crystal, space group, theory, shear modulus [GPa], Young's modulus [GPa]
Ag2CdGeS4, Pna21, r²SCAN, 16, 43